formula	symmetry	case	method	result	expt.
rock-salt chromium nitride	-	-	r2SCAN	shear modulus 193 GPa; Young's modulus 467 GPa	Young's modulus = 400 GPa (B1-NaCl)
K3Fe6Co18GeP14	Cmm2	-	r2SCAN	volume 14 Å³ per atom	-
copper molybdate-III	-	(001) facet	r2SCAN+U+rVV10	surface energy 0.7 J/m²	-
Zn5Cd2Cl12	P1, No. 1	-	r2SCAN+rVV10	density 3.47 g/cm³; energy above competing phases 34 meV/atom; cohesive energy 2.73 eV/atom	-
TiGe2O4	P4_2/mbc, No. 135	-	HSE06	theoretical least direct gap 1.63 eV	-
Y2SiO4S	Pbcm, No. 57	-	HSE06	theoretical band gap 3.7 eV	-
BaSi3O7	P2_1, No. 4	-	HSE06	magnetic moment 0.0 μB per atom	-
Sr7Ag7CuHgAs8O32	P1, No. 1	-	r2SCANh	volume 15 Å³ per atom	-
Ga4GeBiAs2	Pmm2	-	r2SCAN	density 5.94 g/cm³; energy above competing phases 67 meV/atom; cohesive energy 3.07 eV/atom; states at Fermi level 0.29 per eV per atom	-
Al3ZnZr12	Im-3m, No. 229	-	r2SCAN	mean energy of a set of vacancies 2.33 eV	-
Cd2OS	I-42d, No. 122	-	r2SCAN	density 5.59 g/cm³; energy above competing phases 72 meV/atom; cohesive energy 2.95 eV/atom	-
InAg3F6	P4_2/mcm, No. 132	-	r2SCAN+rVV10	formation energy -1.8 eV per atom	-
CaTi2MoN4	P63/mmc	-	r2SCAN	density 5.67 g/cm³; energy above competing phases 187 meV/atom; cohesive energy 5.86 eV/atom; states at Fermi level 0.63 per eV per atom	-
IrBi3Si4Te12	R3, No. 146	-	r2SCAN+rVV10	shear modulus 13 GPa; Young's modulus 34 GPa	-
ZnMgTeSe	R3m, No. 160	-	HSE06	volume 28 Å³ per atom	-
HfScTlSe4	Pnma, No. 62	(001) facet	r2SCAN	ionization energy 5.5 eV	-
Mo3IrBiO12	R-3, No. 148	-	r2SCAN	volume 20 Å³ per atom	-
AlCuTm2	P4/mmm, No. 123	(212) facet	r2SCAN	surface energy 1.4 J/m²	-
InPt2Th	P6_3/mmc, No. 194	-	r2SCAN	volume 22 Å³ per atom	-
IrSnCoTe2S	P2_1, No. 4	-	r2SCAN+rVV10	magnetic moment 0.0 μB per atom	-
MgAl2Sb4I8	P-3m1	-	r2SCAN+rVV10	bulk modulus 18 GPa	-
Y3SbS6	R-3	-	DD-r2SCANH with spin-orbit coupling	theoretical band gap 2.5 eV	-
ScV5C5	P2/m	-	r2SCAN	volume 10 Å³ per atom	-
SnMgLi2Se4	P2_12_12_1, No. 19	-	the study of doping limits (r2SCAN+rVV10, against HSE06's band edges)	n-type doping limit below the conduction-band bottom 0.94 eV	-
SnCu12Ca3O16	C2/m, No. 12	-	HSE06	volume 11 Å³ per atom	-
Ga3Zr	Pm-3m, No. 221	interstitial H	r2SCAN	binding energy of one added H atom -1.19 eV; volume that one added H atom takes up 6.5 Å³; change of the cell's net moment with one H atom added 0.00 μB	-
FeNi8O9	I4/mmm, No. 139	-	r2SCAN+U	formation energy -1.2 eV per atom	-
W3MoSe8	P-6m2	-	r2SCAN+rVV10	density 8.57 g/cm³; energy above competing phases 1 meV/atom; cohesive energy 5.05 eV/atom	-
Bi4GeTe4	P-3m1, No. 164	-	rev-vdW-DF2	formation energy -0.1 eV per atom	-
IrRu7O16	Immm, No. 71	(010) facet	r2SCAN	adsorption energy of H2O by r2SCAN -1.27 eV; adsorption energy of NH3 by r2SCAN -1.76 eV; adsorption energy of H2O less that of NH3 by r2SCAN 0.48 eV	-
C14 Co2Mg	-	(10-10) facet	RPBE	adsorption energy of whole N2 in RPBE -0.50 eV	-
Zr2Zn2Bi2Ba3Na2O7	I4/mmm, No. 139	-	r2SCAN	bulk modulus 72 GPa	-